DFT results

1. CdBeZnHgTe4 (space group I-4): PBEsol atomic volume 29.2 Å³ per atom
2. Ba₃YHf₂O₉ (space group P3̄m1), potassium substituting for barium (K_{Ba}) (site 1 of 2), with 16.7% potassium: MN15-L density of states N(E) averaged over approximately EF ± 0.4 eV 0.652 states/eV per atom